Simulation summary

| compound | system | method | remark | result |
|---|---|---|---|---|
| F on O's site in amorphous InGaZnO4 (cooled at 270 K/ps) | at an O site originally bonded to Ga at 1.83 Å, Zn at 2.02 Å, In at 2.14 Å, In at 2.21 Å, Fermi level at the conduction band minimum, against ½F2 and ½O2 | HSE06 hybrid DFT | a learned potential made the glass; not checked against measurements; one site in one model | ΔE$_f$ (charge +1) -0.13 eV |
| CFO adsorbed on Cu(111) | - | rev-vdW-DF2 | this method missed its lab check | formation energy ΔE$_f$ with respect to gaseous H$_2$O, CH$_4$, HF and H$_2$ 2.42 eV |